First-principles data

HSE06-D3(BJ)//r²SCAN+rVV10 gives the reaction CH3* + H* → CH4(g) (recombinative desorption) at facing atoms of two dimer rows (Si-CH3 and Ge-H) on otherwise hydrogen-covered, 2×1-reconstructed (001) surface of silicon (computational cell spanning 2.36 nm^2) (remark: r2SCAN+rVV10 missed its lab check on barriers) an activation barrier of 2.80 eV and a reverse barrier (from the adsorbed products) of 1.10 eV.
r²SCAN+rVV10 predicts that the reaction Pt(MeCp)Me3 → Pt(MeCp)Me2* + Me* (dissociative adsorption) on clean Al(111) (1.10 nm² simulation cell) (remark: this method missed its lab check on barriers; a barrierless path may exist; a higher saddle may lie on the way; a lower path may exist) has an activation barrier (from the adsorbed state) of 0.22 eV, a transition-state energy (relative to the separated reactants) of -0.73 eV and an overall barrier (largest rise from any state to a later one) of 0.22 eV.
rev-vdW-DF2//r²SCAN+rVV10 predicts that the reaction GeH3SiH3(g) → GeH3* + SiH3* (dissociative adsorption; the two halves go to facing atoms of two dimer rows) at whichever two nearby dimer atoms give the lowest path (bare Ge and bare Ge) on clean Ge(001)-(2×1) (2.56 nm² simulation cell) (remark: r2SCAN+rVV10 missed its lab check on barriers) has an activation barrier (from the adsorbed state) of 0.59 eV, a transition-state energy (relative to the separated reactants) of 0.08 eV, a reverse barrier of 1.31 eV and an overall barrier (largest rise from any state to a later one) of 0.59 eV.
HSE06-D3(BJ)//r²SCAN+rVV10 predicts that the reaction O-WCl3(OH)* + H2O → O-WCl2(OH)2* + HCl (co-reactant's ligand exchange; following O-H* + WCl5 → O-WCl4* + HCl and then O-WCl4* + H2O → O-WCl3(OH)* + HCl; the grafted W is bonded to one O and one OH of the surface) on OH-terminated α-cristobalite SiO2(101), 4.9 single SiOH/nm² (1.63 nm² simulation cell) (remark: r2SCAN+rVV10 missed its lab check on barriers; a higher saddle may lie on the way; a lower path may exist) has an activation barrier (from the adsorbed state) of 1.13 eV, a transition-state energy (relative to the separated reactants) of -0.08 eV, a reverse barrier (from the adsorbed products) of 0.15 eV and an overall barrier (largest rise from any state to a later one, desorption included) of 1.40 eV.
rev-vdW-DF2//r²SCAN+rVV10 gives the etch step *Ga + *OH + HF(g) + NH3(g) → *Ga-F + H2O(g) + NH3(g) (HF turning OH into H2O, with NH3 as the proton's relay) on GaN(0001) with 75% of the surface Ga atoms terminated by OH and 25% by H2O (in-plane supercell area: 1.05 nm2) (remark: not checked against measurements; a barrierless path may exist; a higher saddle may lie on the way; the polar slab has an unscreened field; the saddle covers only a later part of the step; the saddle may be that of another motion; the surface is metastable, as it has a lower form) an activation barrier (from an intermediate) of 0.41 eV, a transition-state energy (relative to the separated reactants) of -1.04 eV and an overall barrier (largest rise from any state to a later one, desorption included) of 1.18 eV.
ωB97M-V//r²SCAN+rVV10 predicts that the reaction O-H* + Zr(NMe2)4 → O-Zr(NMe2)3* + HNMe2 (first ligand exchange) on monoclinic ZrO2(-111) surface, hydroxylated to 2.3 terminal OH nm⁻² and 2.3 bridging OH nm⁻², with 2.3 H2O nm⁻² (1.33 nm² simulation cell) (remark: r2SCAN+rVV10 missed its lab check on barriers; a barrierless path may exist; a lower path may exist; other bonds change too) has an activation barrier (from the adsorbed state) of 0.03 eV, a transition-state energy (relative to the separated reactants) of -1.67 eV and a reverse barrier (from the adsorbed products) of 0.38 eV.
HSE06-D3(BJ)//r²SCAN+rVV10 with a CCSD(T) cluster correction predicts that the etch step (*Si)2(*SiH)Si(NH2) + HCl(g) → (*Si)2(*SiH)SiCl + NH3(g) (HCl replacing NH2) on Si(100)-2×1 with each dimer capped by one NH2 and one H and all NH2 aligned along one side of the row (lateral cell size: 1.18 nm²) (remark: r2SCAN+rVV10 missed its lab check on barriers; a higher saddle may lie on the way; a proton is already shared or passed in the adsorbed state; the saddle covers only a later part of the step) has an activation barrier (from the adsorbed state) of 0.32 eV.
RPBE//r²SCAN+rVV10 gives the reaction SiH3CH3(g) → SiH2CH3* + H* (dissociative adsorption) at the two atoms of one dimer (bare Si and bare Si) on otherwise H-covered 3C-SiC(001)-2×1 (1.52 nm² cell) (remark: r2SCAN+rVV10 missed its lab check on barriers) an activation barrier (from the adsorbed state) of 0.26 eV, a transition-state energy (relative to the separated reactants) of 0.25 eV and a reverse barrier of 2.45 eV.
HSE06-D3(BJ)//r²SCAN+rVV10 predicts that the reaction Ti(NMe2)3* → Ti(NMe2)2* + NMe2* (further dissociation; following Ti(NMe2)4 → Ti(NMe2)3* + NMe2*; the grafted Ti is bonded to three N of the surface) on bare β-Si3N4(0001) (computational cell spanning 1.50 nm^2) (remark: not checked against measurements; the saddle may be that of another motion) has an activation barrier (from the start of the path) of 0.65 eV and a reverse barrier of 0.00 eV.
r²SCAN+rVV10 predicts that the ligand transfer F* + BCl3 → Cl* + BFCl2, which hands Cl to a top Al atom (originally bonded to 3 N and 3 F) on AlN (0001) slab carrying 0.75 F per top Al (in-plane supercell area: 1.33 nm2) (remark: this method missed its lab check on barriers; a higher saddle may lie on the way; the polar slab has an unscreened field) has an activation barrier (from the adsorbed state) of 0.51 eV, a transition-state energy (relative to the separated reactants) of -1.71 eV and a reverse barrier (from the adsorbed products) of 0.69 eV.
RPBE//r²SCAN+rVV10 predicts that the ligand transfer F* + BF2Cl → Cl* + BF3, which hands Cl to a top Hf atom (originally bonded to 6 F) on HfF4 (100) (in-plane supercell area: 1.52 nm2) (remark: r2SCAN+rVV10 missed its lab check on barriers) has an activation barrier (from the adsorbed state) of -0.29 eV, a transition-state energy (relative to the separated reactants) of 0.38 eV and a reverse barrier (from the adsorbed products) of -0.06 eV.
HSE06-D3(BJ)//r²SCAN+rVV10 predicts that the reaction O-ZnEt* + H2O → O-Zn(OH)* + C2H6 (co-reactant's ligand exchange; following O-H* + ZnEt2 → O-ZnEt* + C2H6; the grafted Zn is bonded to one O and two OH of the surface) on hydroxylated α-Al2O3(0001) surface with 15.3 nm⁻² of bridging OH (computational cell spanning 1.37 nm^2) (remark: r2SCAN+rVV10 missed its lab check on barriers; the reference surface relaxed to a lower form) has an activation barrier (from the adsorbed state) of 1.41 eV, a transition-state energy (relative to the separated reactants) of 0.77 eV and a reverse barrier (from the adsorbed products) of 1.58 eV.
r²SCAN+rVV10 predicts that the ligand transfer F* + SiH4 → H* + SiH3F, which hands H to a top Li atom (originally bonded to 5 F) on LiF (100) (in-plane supercell area: 1.18 nm2) (remark: this method missed its lab check on barriers; no saddle was found; the product has a lower form) has an activation barrier (from the adsorbed state) of 3.74 eV and an overall barrier (largest rise from any state to a later one, desorption included) of 3.74 eV.
r²SCAN+rVV10 predicts that the ligand transfer F* + Ga(NMe2)3 → NMe2* + GaF(NMe2)2, which hands NMe2 to a top In atom (originally bonded to 3 O and 3 F) on fluorinated In2O3(111) surface of the bixbyite phase at a F coverage of 3.4 nm⁻² (in-plane supercell area: 1.78 nm2) (remark: this method missed its lab check on barriers; a higher saddle may lie on the way; the reagent may bind far more strongly at the surface's O) has an activation barrier (from the adsorbed state) of 2.17 eV.
RPBE//r²SCAN+rVV10 predicts that the etch step *RuBr + *Br → RuBr2(g) (the Ru is an adatom, and takes Br from the terrace) on RuAl(110) with 1.0 Br per nm² on its terrace (in-plane supercell area: 1.00 nm2) (remark: not checked against measurements; a higher saddle may lie on the way; its electronic state is in doubt; r2SCAN+rVV10's magnetism here may be an artefact) has an activation barrier of 0.66 eV and a reverse barrier (from the adsorbed products) of 0.36 eV.
RPBE//r²SCAN+rVV10 gives the reaction O-H* + SiCl4 → O-SiCl3* + HCl (first ligand exchange) on wurtzite-phase ZnO(10-10) carrying 3.0 terminal OH/nm², 3.0 bridging OH/nm² and 3.0 H2O/nm² (1.34 nm² simulation cell) (remark: r2SCAN+rVV10 missed its lab check on barriers; a barrierless path may exist; a higher saddle may lie on the way; a lower path may exist; the saddle covers only part of the step) an activation barrier (from an intermediate) of 1.90 eV, a transition-state energy (relative to the separated reactants) of 1.64 eV and a reverse barrier (largest rise from a minimum to a saddle) of 1.23 eV.
rev-vdW-DF2//r²SCAN+rVV10 predicts that the ligand transfer F* + AlCl(CH3)2 → CH3* + AlFCl(CH3), which hands CH3 to a top Zr atom (originally bonded to 6 F; already with 1 CH3 in place of as many F) on beta-ZrF4 (100) (in-plane supercell area: 1.54 nm2) (remark: r2SCAN+rVV10 missed its lab check on barriers; a barrierless path may exist; a higher saddle may lie on the way; a lower path may exist; the barrier may be largely the molecule's release from another site) has an activation barrier (from the adsorbed state) of 1.12 eV, a transition-state energy (relative to the separated reactants) of -0.27 eV and a reverse barrier (from the adsorbed products) of 0.17 eV.
r²SCAN+rVV10 gives the etch step SF6(g) → 2 F (each on 1 Ta) + SF4 (on 1 Ta), where the SF4 is held only through its F, with no bond from its S to the surface (SF6 breaking its S-F bond) on clean (100) surface of TaC (in-plane supercell area: 1.29 nm2) (remark: not checked against measurements; no saddle was found) an activation barrier (from the start of the path) of 0.00 eV.
RPBE//r²SCAN+rVV10 predicts that the reaction AsH3(g) + CH3* → AsH2* + CH4(g) (exchange with a surface group; the molecule's H atom bonds to the surface group's C atom, and the rest of the molecule stays on the surface) at a surface Ga atom on otherwise unpassivated GaSb(110) surface (with an H-terminated Sb neighbour, 1.58 nm² supercell) (remark: not checked against measurements) has an activation barrier (from the adsorbed state) of 1.16 eV, a transition-state energy (relative to the separated reactants) of 1.13 eV and a reverse barrier (from the adsorbed products) of 1.87 eV.
ωB97M-V//r²SCAN+rVV10 predicts that the reaction O-H* + InMe3 → O-InMe2* + CH4 (first ligand exchange) on hydroxylated monoclinic HfO2(-111) with 2.3×10¹⁴ cm⁻² terminal and 2.3×10¹⁴ cm⁻² bridging OH groups (1.31 nm² simulation cell) (remark: r2SCAN+rVV10 missed its lab check on barriers) has an activation barrier (from the adsorbed state) of 0.85 eV, a transition-state energy (relative to the separated reactants) of -0.56 eV, a reverse barrier (from the adsorbed products) of 1.52 eV and an overall barrier (largest rise from any state to a later one, desorption included) of 0.85 eV.
rev-vdW-DF2//r²SCAN+rVV10 gives the etch step SF6(g) → 2 F (each on 2 Ni) + SF4 (on 2 Ni), where the SF4 is held only through its F, with no bond from its S to the surface (SF6 breaking its S-F bond) on clean Ni(100) (in-plane supercell area: 0.96 nm2) (remark: not checked against measurements) an activation barrier (from the adsorbed state) of 0.19 eV, a transition-state energy (relative to the separated reactants) of 0.01 eV, a reverse barrier of 2.61 eV and an overall barrier (largest rise from any state to a later one) of 0.19 eV.
r²SCAN+rVV10 gives the reaction Ge-Se + H2O → Ge-OH + H-Se of one molecule with one Ge-Se bond in a-GeSe2 (at the bond giving the lowest saddle point located) (remark: barely checked against measurements; a learned potential made the glass; probably about 0.2 eV too low, to judge by coupled cluster on molecules) an activation barrier (from the molecule's lowest state beside the bond) of 0.68 eV.
r²SCAN on r²SCAN+rVV10 geometries predicts that the reaction Ti-O + NH3 → Ti-NH2 + H-O of one molecule with one Ti-O bond in a-TiSi2O6 (at one typical 1.79 Å bond of the attacked TiO4 unit, leaving O attached to 1 Si and 1 Ti, its other bond at 129° to this one) (remark: barely checked against measurements; a learned potential made the glass; other bonds change too; probably about 0.2 eV too low, to judge by coupled cluster on molecules; the search is unsure in glasses with a metal; includes the molecule's move from another atom, where it may react more easily; the attacked bond doesn't fully break) has an activation barrier (from the molecule's lowest state beside the bond) of 2.15 eV.
RPBE//r²SCAN+rVV10 predicts that the etch step PF3(g) → F (on 1 Ga) + PF2 (on 1 As) (PF3 breaking its P-F bond) on bare GaAs(110) slab (lateral cell size: 1.35 nm²) (remark: not checked against measurements) has an activation barrier (from the adsorbed state) of 0.78 eV, a transition-state energy (relative to the separated reactants) of 0.94 eV, a reverse barrier of 0.44 eV and an overall barrier (largest rise from any state to a later one) of 0.94 eV.
HSE06-D3(BJ)//r²SCAN+rVV10 gives the ligand transfer F* + HBr → Br* + HF, which hands Br to a top In atom (originally bonded to 6 F) on InF3 (01-12) (in-plane supercell area: 1.17 nm2) (remark: r2SCAN+rVV10 missed its lab check on barriers) an activation barrier (from the adsorbed state) of 0.11 eV, a transition-state energy (relative to the separated reactants) of -0.23 eV and a reverse barrier (from the adsorbed products) of 0.95 eV.
rev-vdW-DF2 on r²SCAN+rVV10 geometries gives the reaction Si-O + H2S → Si-SH + H-O of one molecule with one Si-O bond in amorphous Si40O40N18C10H14 cell representing SiOCN with 11 at.% H (at the bond giving the lowest saddle point located) (remark: barely checked against measurements; the glass is a bond-switching model; probably about 0.2 eV too low, to judge by coupled cluster on molecules) an activation barrier (from the molecule's lowest state beside the bond) of 1.49 eV.
r²SCAN+rVV10 gives the reaction PH3(g) + Cl* → PH2* + HCl(g) (exchange with a surface group; the molecule's H atom bonds to the surface group's Cl atom, and the rest of the molecule stays on the surface) at a surface In atom on otherwise clean InSb(110) (a neighbouring Sb bears H, 1.80 nm² cell) (remark: not checked against measurements; the barrier may be largely the molecule's release from another site; the saddle may be that of another motion) an activation barrier (from the adsorbed state) of 1.29 eV, a transition-state energy (relative to the separated reactants) of 0.45 eV, a reverse barrier (from the adsorbed products) of 0.04 eV and an overall barrier (largest rise from any state to a later one, desorption included) of 1.83 eV.